DFT results

gas-phase dissociative ionization e⁻ + SiF2(SMe) → SiF2⁺ + SMe + 2 e⁻ / ωB97M-V//ωB97X-D3(BJ) (remark: not checked against measurements) / thermochemical threshold energy at 0 K: 12.24 eV
loss of Br⁻ from AsO2Br on gas-phase electron attachment to leave neutral AsO2 / CCSD(T)//ωB97X-D3(BJ) (remark: not checked against measurements) / thermochemical threshold energy at 0 K: -1.15 eV
the gas-phase dissociative electron attachment e⁻ + SnCl3Br → SnCl3⁻ + Br / r2SCAN-D4//ωB97X-D3(BJ) (remark: not checked against measurements) / thermochemical threshold energy at 0 K: -1.01 eV
gas-phase ion-pair formation e⁻ + SiMe2(OiPr) → SiMe(OiPr)⁺ + CH3⁻ + e⁻ / r2SCAN-D4//ωB97X-D3(BJ) (remark: not checked against measurements) / thermochemical threshold energy at 0 K: 9.86 eV
loss of Cl⁻ from TaCl4(NSi2H6) on gas-phase electron attachment to leave neutral TaCl3(NSi2H6) / B2GP-PLYP-D3(BJ)//ωB97X-D3(BJ) (remark: not checked against measurements) / thermochemical threshold energy at 0 K: 0.49 eV
reaction CClI2(g) + e⁻ → CI2⁻(g) + Cl(g) / CCSD(T)//ωB97X-D3(BJ) (remark: not checked against measurements) / thermochemical threshold energy at 0 K: 0.79 eV
gas-phase EI fragmentation pathway GaCl3(PH3) + e⁻ → GaCl2(PH3) + Cl⁺ + 2e⁻ / CCSD(T)//ωB97X-D3(BJ) (remark: not checked against measurements) / thermochemical threshold energy at 0 K: 17.30 eV
dissociative electron ionisation of an isolated BF3(OH2) molecule into BF3⁺, neutral H2O and 2 outgoing electrons / CCSD(T)//ωB97X-D3(BJ) (remark: not checked against measurements) / thermochemical threshold energy at 0 K: 15.91 eV
gas-phase dissociative ionization e⁻ + ZrCl3(NEt2) → ZrCl2(NEt2)⁺ (rearranged) + Cl + 2 e⁻ / r2SCAN-D4//ωB97X-D3(BJ) (remark: not checked against measurements) / thermochemical threshold energy at 0 K: 11.49 eV
gas-phase dissociative electron attachment e⁻ + RuMeCl2 → RuMeCl⁻ + Cl / r2SCAN-D4//ωB97X-D3(BJ) (remark: not checked against measurements) / thermochemical threshold energy at 0 K: 1.96 eV
gas-phase EI fragmentation pathway N2H4 + e⁻ → N2H3 + H⁺ + 2e⁻, parent molecule: hydrazine / PBE0-D3(BJ)//ωB97X-D3(BJ) / thermochemical threshold energy at 0 K: 16.91 eV
dissociative electron attachment to gas-phase RhH(OAc)2 producing RhH(OAc)⁻ and OAc / PBE0-D3(BJ)//ωB97X-D3(BJ) (remark: not checked against measurements) / thermochemical threshold energy at 0 K: 2.21 eV
dissociative electron ionisation of an isolated BBr3(CO) molecule into BBr3⁺, neutral CO and 2 outgoing electrons / ωB97M-V//ωB97X-D3(BJ) (remark: not checked against measurements) / thermochemical threshold energy at 0 K: 10.37 eV
the gas-phase dissociative ionization e⁻ + i-C3F7 → CF3CF + CF3⁺ + 2 e⁻, parent molecule: heptafluoroisopropyl radical / B2GP-PLYP-D3(BJ)//ωB97X-D3(BJ) (remark: not checked against measurements) / thermochemical threshold energy at 0 K: 12.82 eV
the gas-phase dissociative ionization e⁻ + GaHEt2 → GaHEt⁺ + C2H5 + 2 e⁻ / r2SCAN-D4//ωB97X-D3(BJ) (remark: not checked against measurements) / thermochemical threshold energy at 0 K: 9.15 eV
the gas-phase dissociative ionization e⁻ + InMe(OEt) → InMe + OEt⁺ (rearranged) + 2 e⁻ / ωB97M-V//ωB97X-D3(BJ) (remark: not checked against measurements) / thermochemical threshold energy at 0 K: 8.05 eV
reaction CF3CH2CHF2(g) + e⁻ → CHF2CHCF3⁻(g) + H(g), parent molecule: 1,1,1,3,3-pentafluoropropane / PBE0-D3(BJ)//ωB97X-D3(BJ) (remark: not checked against measurements) / thermochemical threshold energy at 0 K: 2.00 eV
the gas-phase dissociative electron attachment e⁻ + RhH(OAc)2 → Rh(OAc)2 + H⁻ / B2GP-PLYP-D3(BJ)//ωB97X-D3(BJ) (remark: not checked against measurements) / thermochemical threshold energy at 0 K: 2.06 eV
gas-phase ion-pair formation e⁻ + Si(NMe2)3(OEt) → Si(NMe2)3⁺ + OEt⁻ + e⁻ / r2SCAN-D4//ωB97X-D3(BJ) (remark: not checked against measurements) / thermochemical threshold energy at 0 K: 8.30 eV
the gas-phase dissociative electron attachment e⁻ + BCl(OH)2 → BCl(OH) + OH⁻ / PBE0-D3(BJ)//ωB97X-D3(BJ) (remark: not checked against measurements) / thermochemical threshold energy at 0 K: 4.54 eV
gas-phase dissociative ionization e⁻ + Mo(NtBu)2(OH) → Mo(NtBu)(OH) + NtBu⁺ (rearranged) + 2 e⁻ / PBE0-D3(BJ)//ωB97X-D3(BJ) (remark: not checked against measurements) / thermochemical threshold energy at 0 K: 10.22 eV
loss of S⁻ from NbS2 on gas-phase electron attachment to leave neutral NbS / r2SCAN-D4//ωB97X-D3(BJ) (remark: not checked against measurements) / thermochemical threshold energy at 0 K: 2.93 eV
the gas-phase dissociative ionization e⁻ + MoCl2(CO) → MoCl2⁺ + CO + 2 e⁻ / PBE0-D3(BJ)//ωB97X-D3(BJ) (remark: not checked against measurements; a ground state's spin is unsure) / thermochemical threshold energy at 0 K: 9.85 eV
PF3⁻ formation from Pt(CO)2(PF3) by gas-phase DEA with loss of neutral Pt(CO)2 / PBE0-D3(BJ)//ωB97X-D3(BJ) (remark: not checked against measurements) / thermochemical threshold energy at 0 K: 1.33 eV